{"formula": "Ni3Cd3AlAs", "sg": "Pmm2", "case": "at 7.5 GPa", "xc": "DFT (PBEsol)", "maximum distance from Ni to its first-shell neighbors [Å]": 2.917, "ΔV/V_0 [%]": -5.677}
{"formula": "Sr3Ta2SnO9", "sg": "P4/mmm, #123", "xc": "MACE-MPA-0 (machine-learned potential)", "G_Hill [GPa]": 72.77, "Hill-averaged Young's modulus [GPa]": 186.1, "second-order elastic constant C11 [GPa]": 287.2, "second-order elastic constant C12 [GPa]": 65.39, "second-order elastic constant C13 [GPa]": 70.87, "second-order elastic constant C33 [GPa]": 271.7}
{"formula": "SnGe2SiO8", "sg": "Immm, #71", "xc": "rigid-ion Morse (force field)", "remark": "without LO-TO splitting", "top zone-centre optical mode [1/cm]": 1001}
{"formula": "SnGe", "sg": "P2", "xc": "GFN1-xTB (tight binding)", "average volume per atom [Å³/atom]": 20.1}